DFT-LDA gives layered hexagonal AlN co-doped with 16.7 cat% Ca and 16.7 cat% Si, held flat (pinned to the wurtzite polymorph's (0001) surface mesh, biaxial in-plane strain of 0%, cation disorder from a single Al32Ca8Si8N48 SQS) (remark: not checked against measurements) a relative energy with respect to the wurtzite film of 445.9 meV per formula unit.
DFT-LDA predicts that h-BN-like AlN with 33.3% Y substitution on the cation sublattice, layers constrained to be planar (pinned to the wurtzite polymorph's (0001) surface mesh, biaxial in-plane strain of 0%, cation disorder from a single Al32Y16N48 SQS) (remark: not checked against measurements) has a relative energy with respect to the wurtzite film of 306.2 meV per formula unit.
r2SCAN+rVV10 gives h-BN-like GaN with 33.3% Gd substitution on the cation sublattice, layers constrained to be planar (pinned to the wurtzite polymorph's (0001) surface mesh, biaxial in-plane strain of -3%, cation disorder from a single Ga32Gd16N48 SQS) (remark: not checked against measurements) a relative energy with respect to the wurtzite film of 421.2 meV per formula unit.
GGA-PBEsol predicts that h-BN-like ZnO with 25% Cd substitution on the cation sublattice, layers constrained to be planar (pinned to the wurtzite polymorph's (0001) surface mesh, biaxial in-plane strain of +2%, cation disorder from a single Zn36Cd12O48 SQS) (remark: not checked against measurements) has a relative energy with respect to the wurtzite film of 143.1 meV per formula unit.
r²SCAN predicts that layered hexagonal AlN co-doped with 8.33 cat% Mg and 8.33 cat% Hf, held flat (pinned to the wurtzite polymorph's (0001) surface mesh, biaxial in-plane strain of +1%, cation disorder from a single Al40Mg4Hf4N48 SQS) (remark: not checked against measurements) has a relative energy with respect to the wurtzite film of 261.8 meV per formula unit.
r²SCAN gives layered hexagonal AlN co-doped with 16.7 cat% Mg and 16.7 cat% Hf, held flat (pinned to the wurtzite polymorph's (0001) surface mesh, biaxial in-plane strain of +2%, cation disorder from a single Al32Mg8Hf8N48 SQS) (remark: not checked against measurements) a relative energy with respect to the wurtzite film of 144.1 meV per formula unit.
GGA-PBEsol gives layered hexagonal AlN co-doped with 16.7 cat% Zn and 16.7 cat% Ti, held flat (pinned to the wurtzite polymorph's (0001) surface mesh, biaxial in-plane strain of -2%, cation disorder from a single Al32Zn8Ti8N48 SQS) (remark: not checked against measurements) a relative energy with respect to the wurtzite film of 442.9 meV per formula unit.
r²SCAN predicts that h-BN-like GaN with 8.33% In substitution on the cation sublattice, layers constrained to be planar (pinned to the wurtzite polymorph's (0001) surface mesh, biaxial in-plane strain of +1%, cation disorder from a single Ga44In4N48 SQS) (remark: not checked against measurements) has a relative energy with respect to the wurtzite film of 513.1 meV per formula unit.